DFT results

triclinic Ge4SeS3 (P-1, No. 2), antimony dopant on a germanium site, an ordered alloy, on the 2i site with 3 S neighbours at a mean 2.44 Å | r2SCAN+rVV10 | QTAIM charge of the Sb atom with the defect in the +1 charge state: 1.23 e | QTAIM charge of the Sb atom with the defect in the -1 charge state: 0.71 e
zinc-blende CdTe (F-43m), Sb on Te's site | r2SCAN+rVV10 | QTAIM charge of the Sb atom with the defect in the -1 charge state: -0.49 e